Calculated properties

a free-standing (100) film of 6 cation layers cut from polar orthorhombic (Pca21) Hf0.5Zr0.5O2, polar axis c, Hf and Zr in alternate planes, with 1 × (O added as a peroxide) on each face per 26 Å² cell | r2SCAN+rVV10 (remark: not checked against measurements) | mean bond length of peroxide O bound to 2 cations (at the polarization's negative face): 2.20 Å | mean Bader charge of peroxide O bound to 2 cations (at the polarization's negative face): -0.69 e
C2H4 adsorbed on Si(100)-(2×1), with one Cl on each dimer atom, coverage 0.85 per nm², reacted: 2 of its C on 1 Si, inserted into a surface bond, and in the surface 1 Si-Si bond opened | r2SCAN+rVV10 (remark: not checked against measurements; other products may be lower) | energy change on reactive adsorption of the gas-phase molecule (negative if exothermic): -0.65 eV
clean copper (111) surface, RuO4 adsorbed on a full inhibitor layer of HCOOH (bound by HCOOH → CHO2* + ½ H2; 6.7 per nm²), less one molecule per cell,, 10 Pa gas pressure, 1.48 nm² cell | transition-state theory on r2SCAN+rVV10 (remark: not checked against measurements; with estimated vibrations) | log10 of the equilibrium fractional coverage by the intact molecule at 250 °C, ignoring reactions: 0.0
F on O's site in a stack of monoclinic HfO₂(010) between TiN(001) electrodes with 7.5 more O per nm², interface 1, m-HfO₂ side, 10.0 Å from the electrode's surface plane, site bonded to 3 Hf, 9.4×10¹³ /cm² | LAK (remark: one site in one model) | charge state adopted at the electrode's Fermi energy: 1 e | electron transfer to the electrode from the defect (QTAIM/Bader), number of electrons: 0.36 | charge state of the F atom by Bader charge partitioning: -0.82 e
OH-terminated amorphous HfO₂ (6.7 OH nm⁻²), C atom (bonded to 3 H and C; one of 3 alike) of intact adsorbed AlEt3, 0.84 nm⁻² coverage | PBEsol ΔSCF on r2SCAN+rVV10 geometries (remark: its lab check passed, but had no case like this; one small patch, and a learned potential made the glass) | C 1s core ionization energy (relative to the vacuum level of the surface with no adsorbate, calibrated using one experimental peak): 288.72 eV
Al adatom on Al/Ti-terminated L10 TiAl(110), ideal, unreconstructed surface | RPBE (remark: the same calculation in r2SCAN missed its lab check on pure metals' adatoms; uses lower magnetic states in which it wasn't relaxed) | energy barrier to migration parallel to [11̄0]: 0.58 eV | activation energy for diffusion along [11̄0] (formation + migration), stoichiometric crystal at 300 °C: 1.56 eV | migration energy Em for motion across [11̄0]: 0.58 eV | activation energy Q for diffusion transverse to [11̄0], formation plus migration, at exact stoichiometry and 300 °C: 1.56 eV
amorphous InGaZnO4 of low density (5.24 g/cm³), O atom (neighbours Zn at 1.86 Å (which has 4 O), Zn at 1.91 Å (4 O), In at 2.11 Å (5 O)), defect-free, quenched sample 3, 1 eV broadening, energy scale calibrated to ZnO's measured peak | r2SCAN with half a core hole (remark: such values missed their lab check; a learned potential made the glass) | E_onset (O K-edge, σ = 0.25 Mb): 531.48 eV | normalized first moment of the O K-edge XAS spectrum over 528–548 eV: 538.69 eV | oxygen K-edge absorption peak energy (1st of 2 peaks): 533.8 eV | position of the 2nd of 2 oxygen K-edge absorption peaks: 536.7 eV
SiI4 adsorbed on bare anatase TiO2(101), coverage 0.86 per nm², intact | r2SCAN+rVV10 (remark: at best metastable, as a reacted form is lower in r2SCAN+rVV10) | shortest I-Ti bond length between adsorbate and surface: 2.83 angstrom | shortest Si-O bond length between adsorbate and surface: 1.70 angstrom | largest change in I-Si bond length on adsorption: 0.238 angstrom
gaseous TaCl5(OH2) | PBE0-D3(BJ) | dipole moment: 3.19 D | E_HOMO: -8.57 eV | computed E_gap (HOMO-LUMO): 5.23 eV | zero-point vibrational energy: 84.1 kJ/mol | entropy at 298 K and standard pressure: 458 J/(mol K) | harmonic frequency of the mode with the highest IR intensity: 362 cm^-1
amorphous-phase Ga₂O₃, O atom (bonded to 3 Ga at 1.86 to 1.92 Å) (the lower in coupling of 2 such), quenched sample no. 3, free of defects | r²SCAN (remark: such values missed their lab check; a learned potential made the glass) | C_Q(¹⁷O): 3.28 MHz | EFG asymmetry parameter η: 0.25
aqueous cleavage of the Ge-Si bond of GeH-Si at a corner of a ten-atom cage cut from silicon and capped with H, as on a (111) face, with Si elsewhere (a cluster model of SiGe) by water, model with 3 extra explicit waters, reacting directly in pure water without forming an adduct | PBE0-D3(BJ)/SMD//B3LYP-D4 (remark: this method missed its lab check; in ωB97M-V/SMD it lies below a neighboring minimum, so is no barrier from that side) | free energy of the hydrogen-transfer transition state TS2 with respect to the isolated reactants at 25 °C: 171.3 kJ/mol
free pair of neutral magnesium and germanium atoms, energetically lowest electronic state obtained | scalar-relativistic r2SCAN | energy of the HOMO with the atoms 1.8 Å apart: -4.96 eV | energy of the HOMO with the atoms 2 Å apart: -5.06 eV | energy of the HOMO with the atoms 2.2 Å apart: -4.78 eV | energy of the HOMO with the atoms 2.4 Å apart: -4.57 eV